Formula, Space group, System, Method, Remark, Result
GeSe, -, isolated sheet, PET-MAD-S 1.6 (machine-learned potential), without LO-TO splitting, highest-frequency Γ mode without LO–TO splitting 246 cm⁻¹
Al₂GaInSb₄, "Pmm2, orthorhombic", -, PET-OMAD-S (machine-learned potential), -, enthalpy of formation -0.10 eV per atom